- WO3 (space group Cc): LDA calculated VBM–CBM gap 1.4 eV; vs lab value: WO3 (phase not stated): band gap = 2.8 eV (indirect, approximate)
- NbNaRb2OF5 (space group I4mm), neutral rubidium vacancy (VRb), 30 atoms per supercell, pure elements as reference: r²SCAN+D3(BJ) energy of formation 1.4 eV
- Ti2ZrN (space group Cmmm), neutral titanium vacancy (VTi), 36 atoms per supercell, pure elements as reference: LDA (remark: doubtful: it includes the strain energy of another functional's geometry) energy of formation 4.3 eV
- MnFe5Ni4 (space group P4mm), (110) surface, 6.9 Å film: HSE06 (remark: doubtful: it includes the strain energy of another functional's geometry) E_surf 1.6 J/m2
- AlGaFe (space group I4mm): SevenNet-l3i5 (machine-learned potential) enthalpy of formation -0.3 eV/atom
- VAgF6 (space group P4_2/mcm), neutral vanadium-on-silver antisite, 32 atoms per supercell, pure elements as reference: HSE06 (remark: doubtful: it includes the strain energy of another functional's geometry) energy of formation -6.7 eV
- Hf2Zr4CO2 (space group C2/m): r2SCAN V/N 16 Å^3/atom
- CoFeLa2O6 (space group R-3): r2SCAN enthalpy of formation -2.7 eV/atom
- HgCd5Te6 (space group R3), neutral cadmium vacancy (VCd) (site 1 of 3), 24-atom supercell: r²SCAN+rVV10 (remark: doubtful: the moment doesn't fit the electron count, so bands are partly filled on this k-mesh) cell spin magnetic moment 1.177 μB, largest local magnetic moment (spin contribution) 0.156 μB
- Hg3SSe2 (space group Cmc2_1): r2SCAN lattice constant a 12.94 angstrom, b 7.462 angstrom, c 7.049 angstrom, mass per unit volume 7.728 g/cc, nearest-neighbor distance averaged over all atoms 2.603 angstrom, shortest interatomic contact 2.569 angstrom
- Si2Se (space group P2_1/m): rev-vdW-DF2 (remark: doubtful: it relaxed to a cell whose proportions differ from the given one's by over 8%) VRH shear modulus G 26.53 GPa, E_VRH 64.96 GPa, Hill-averaged Poisson ratio 0.224
- AlPt4Mg2Si3 (space group P-4m2): rev-vdW-DF2 DOS near EF (about ±0.4 eV) 0.405 states/eV per atom
- Co2Nb (space group Fd-3m), sodium replacing niobium (NaNb), 1 out of 8: r2SCAN (remark: doubtful) cell spin magnetic moment 26.34 μB
- Fe(0001) (space group R-3m), film thickness 19.3 Å: PBEsol nearest-neighbor distance averaged over all atoms 2.355 angstrom, film thickness (nucleus to nucleus) 17.26 angstrom, shortest interatomic contact 2.327 angstrom
- Al4Au3PtLa2 (space group P-4m2): r2SCAN lattice constant a 4.435 angstrom, c 10.41 angstrom
- wurtzite GaN (space group P63mc), Au substituting for Ga, 25% Au: PBEsol+D3(BJ) calculated ε(lowest unoccupied) − ε(highest occupied) 0.000 eV
- W5MoAlNi (space group Pmm2): HSE06 bulk elastic modulus 286 GPa
- Se3S5 (space group P1): rev-vdW-DF2 conduction-band effective mass 0.61 m_e
- V2TiMoO8 (space group Immm), (001) surface, 9.8 Å film: HSE06 largest local magnetic moment (spin contribution) 1.556 μB
- BeZnTe2 (space group Cm), neutral Zn vacancy (site 1 of 2), 32-atom cell, from the pure elements: r²SCAN+SOC (remark: doubtful: it includes the strain energy of another functional's geometry) energy of formation 2.4 eV
- CrLaAs2(11-20) (space group R-3m), film thickness 4.0 Å: HSEsol workfunction 3.9 eV
- Ga4CoRuSc3 (space group P3), cadmium replacing gallium (CdGa) (4-fold site), 1 out of 12: PBEsol substitution energy 1.1 eV
- PdTl2Br2Cl4 (space group I4/mmm), (100) surface, 10.4 Å film: HSE06 calculated Eg^dir 2.002 eV
- ilmenite-type SnCdO3, zirconium replacing tin (ZrSn), doped with 25% zirconium: HSE06 calculated max. energy gap near EF 3.203 eV, calculated ε(lowest unoccupied) − ε(highest occupied) 3.203 eV; vs lab value: undoped SnCdO3 (ilmenite, R-3): band gap = 3.07 eV